rutile GeO₂, rhodium at the germanium position (RhGe), 1 out of 16 by DFT-HSE06 -> calculated E_LUMO − E_HOMO 1.862 eV, total spin magnetic moment of the cell 1 Bohr magnetons, largest local magnetic moment (spin contribution) 0.615 Bohr magnetons
Nb₈V₂Mo [C2/m], (100) face, film thickness 7.5 Å by HSEsol -> density of states within about 0.2 eV of the Fermi energy 0.926 states/eV per atom
Ti₂MoSb [P4/mmm], zirconium at the titanium position (ZrTi), 1 out of 16 by OFR2 -> substitution energy 0.20 eV
UAs [Fm3̄m] by r²SCAN+SOC (remark: doubtful: the cells may be in different spin or electronic states, so their differences needn't come from the stated change) -> magnetic moment 1.16 μB per atom
SrPdNiAl₅ [Imm2] by PET-OMat-S (machine-learned potential) -> heat of formation -0.54 eV atom⁻¹
FePd6Zn5 [C2/m], (100) surface, 13.0 Å film by BEEF-vdW -> magnetic moment 0.29 μB per atom
BaCdOPo [P6₃mc], (112̄0) face, film thickness 8.9 Å by r²SCAN+D4 -> E_vac − E_CBM 2.63 eV
Nb₃N [Pnma], (001) face, film thickness 8.1 Å by DFT-HSE06 -> E_vac − E_F 3.42 eV
Sr₂Pt₃Al₄Ge [P4̄m2] by DFT-r2SCAN -> density of states within about 0.4 eV of the Fermi energy 0.460 states/eV per atom
TiVSn₂Se₈ [P1] by rVV10 -> lattice constant a 3.706 angstrom, lattice parameter b 6.773 angstrom, c lattice constant 12.37 angstrom
MgZn₅S₅Te [P3m1], neutral sulfur antisite on the tellurium site (STe), 48-atom supercell, elemental reference states by DFT-r2SCAN -> E_form -1.37 eV
Pd₃In [Pm3̄m] by BEEF-vdW -> density of states within about 0.4 eV of the Fermi energy 0.794 states/eV per atom